DFT results

According to HISS + one-dimensional multiphonon theory with HSE06 coupling, gallium on the hafnium site in ordered Hf0.5Zr0.5O2 in Pc, #7 (net spin 1 μB at charge -2 and 0 μB at charge -3) (remark: one charge is never the lowest (negative U); the same atoms are lower as another defect; such values missed their lab check badly, and real capture can be far faster) has an electron capture cross-section σn at room temperature via direct multiphonon emission, defect charge q = -2 before capture of 4.4e-20 cm².
At the HSE06 ΔSCF on r2SCAN+rVV10 geometries level, a Sn atom (in a molecule with no bond to the surface; bonded to 4 N) of intact adsorbed Sn(NMe2)4 on amorphous SiO2 with 4.1 OH per nm² (coverage 0.69 per nm²) (remark: not checked against measurements; one small patch, and a learned potential made the glass; the surface is metastable, as it has a lower form; at best metastable, as a reacted form is lower) shows a core-level Sn 3d5/2 binding-energy shift (relative to Sn bonded to 4 N in gaseous Sn(NMe2)4) of 0.93 eV.
At the r2SCAN+rVV10 level, (001) surface of hydroxylated monoclinic HfO2, 7.6 bridging OH groups per nm², following adsorption of 1.9 HCl per nm² (1.05 nm² cell) shows a vacuum level shift relative to the unmodified surface, referenced to the electrostatic potential deep in the slab of 0.46 eV.
According to r2SCAN+rVV10, a free-standing (101) film of 8 cation layers cut from polar orthorhombic (Pca21) ZrO2 (polar axis c, 1×2 cell, with 1 × (O²⁻ added on the positive face and O²⁻ taken off on the negative face) per 74 Å² cell) (remark: not checked against measurements; the k-mesh can miss a band edge) has an EA (bulk band edge, positive polar face) of 2.45 eV and a bulk-referenced electron affinity (negative polarization face) of 2.05 eV.
At the r2SCAN+rVV10 level, an O vacancy near the interface of SiO2 on a Si0.75Ge0.25(001) layer strained to the Si lattice (2.0 Å into the amorphous SiO2 from interface 1, total charge 0, reaction: Si-Si + H2O → Si-OH + H-Si) (remark: one path at one site in one model; not checked against measurements) shows an energy of the reaction-path starting point relative to the neutral site and H2O at infinite separation of -0.40 eV, a transition-state energy relative to the isolated neutral site and gas-phase H2O of 0.68 eV and an energy of the reaction-path end point relative to the neutral site and H2O at infinite separation of -1.49 eV.
According to B2GP-PLYP-D3(BJ)//ωB97X-D3(BJ), the loss of NC4H8 from ZnCl(NC4H8) to give ZnCl in the gas phase (ligand: pyrrolidino) (remark: not checked against measurements) has a ΔE_diss(0 K) of 2.84 eV.
According to DFT (r2SCAN), an O atom (bonded to 1 Ga and 2 Zn; 3.27 Å from the defect) at interstitial H (charge -1; as H on metal; nearest metals Zn at 1.6 Å, In at 2.1 Å, Ga at 2.4 Å, Ga at 3.1 Å and Ga at 3.2 Å) in amorphous oxide with a metal composition of In:Ga:Zn = 1:3:2 (remark: not checked against measurements; a learned potential made the glass; usually not the lowest form at this charge; includes a lasting rearrangement of the glass; without the cell's charged background, about 0.2 eV higher per unit of positive charge; with the core hole its sign may differ) has an initial-state contribution to the O 1s binding energy shift from the average over O atoms in the defect-free film of -0.05 eV and a ΔEB(O 1s, initial state) with respect to the same site in the defect-free cell of 0.09 eV.
At the ωB97M-V//ωB97X-D3(BJ) level, the gas-phase dissociative electron attachment e⁻ + SiH2(OtBu) → SiH2 + OtBu⁻ (remark: not checked against measurements) shows an Eth (thermochemical, 0 K) of 1.86 eV.
At the r2SCAN-D4//ωB97X-D3(BJ) level, the reaction IrCl2(NH2)(g) + e⁻ → IrCl(NH2)⁻(g) + Cl(g) (remark: not checked against measurements) shows an Eth (thermochemical, 0 K) of 1.25 eV.
At the HSE06 on r2SCAN+rVV10 geometries level, Hf0.5Zr0.5O2 in the antipolar Pbca structure with a cation-site Si doping level of 6.25% (clamped to the polar phase's (111) plane at -3% biaxial strain, in its own lowest orientation, one quasi-random Hf15Zr15Si2O64 cell) (remark: not checked against measurements) shows a calculated bandgap energy (counting any defect levels) of 5.3 eV.
At the r2SCAN-D4/SMD//B3LYP-D4 with no outer waters level, the aqueous conversion of [Mg(H3SiO4)(H2O)5]⁺ (octahedral, singlet, ligand bound by 1 O, protonated at O ×3) to [Mg(H3SiO4)(H2O)4]⁺ (trigonal bipyramidal, singlet, ligand bound by 1 O, protonated at O ×3) (balanced by liquid water; ligand, in any protonation state: silicate) (remark: not checked against measurements) shows a standard Gibbs free energy change at 25 °C of 5.9 kJ mol⁻¹.
At the optB88-vdW//rev-vdW-DF2 level, H transfer from adsorbed cyclo[CH2CH2CH2CH2CH2CH2] to the Si-terminated tetragonal MoSi2(112) surface to form adsorbed cyclo[CH2CH2CH2CH2CH2CH] (remark: not checked against measurements) shows a reaction energy for separately adsorbed reactants and products of -0.74 eV.
According to transition-state theory with Eckart tunneling on CCSD(T)//ωB97X-D3(BJ), the gas-phase reaction NH3 + cyclo[OSiH2OSiH2] → NH2SiH2OSiH2OH (second reactant: a molecular model of a siloxane ring of two Si; surface modeled: silica) (remark: not checked against measurements) has a log10 of the bimolecular rate constant in cm³/(molecule·s) at 100 °C (high-pressure limit) of -19.4, a log10 of the bimolecular rate constant in cm³/(molecule·s) at 200 °C (high-pressure limit) of -18.0, a log10 of the bimolecular rate constant in cm³/(molecule·s) at 300 °C (high-pressure limit) of -17.1 and a log10 of the bimolecular rate constant in cm³/(molecule·s) at 400 °C (high-pressure limit) of -16.4.
At the HSE06 on r2SCAN geometries level, a Ga atom (neighbours O at 1.83, 1.84 and 1.84 Å; nearest metal Ga at 2.92 Å; 1.72 Å from the defect) with the most spin in its sphere at an O vacancy (charge +1; the missing O was bonded to 1 In and 2 Ga; nearest metals Ga at 1.7 Å, Ga at 2.2 Å, In at 2.2 Å, In at 3.2 Å and Ga at 3.2 Å) in amorphous ternary oxide containing indium and gallium in a mole ratio of 3 to 1 (remark: not checked against measurements; a learned potential made the glass; this method's Ga and In couplings were 30 to 70% too small in two measured radicals; the isotropic part lacks core polarization; this form is never the stable one in HSE06) shows an isotropic component of the ⁶⁹Ga hyperfine coupling tensor of 1652 MHz, a ⁶⁹Ga principal hyperfine coupling (smallest in magnitude) of 1579 MHz, a ⁶⁹Ga hyperfine principal value (intermediate in magnitude) of 1581 MHz and a gallium-69 principal hyperfine parameter A of largest magnitude of 1795 MHz.
At the ωB97X-D3(BJ) level, gaseous AlMe2 (name: dimethylaluminium) shows a Hirshfeld charge on Al of 0.39 e, a Hirshfeld charge per methyl ligand of -0.19 e, an integrated spin density on the Al atom (Hirshfeld partitioning) of 0.78 and a Hirshfeld spin population on each methyl ligand of 0.11.
At the r2SCAN-D4//ωB97X-D3(BJ) level, the gas-phase dissociation B(OMe)2 → B(OMe) + OCH3 (remark: not checked against measurements) shows a ΔE_diss(0 K) of 3.77 eV.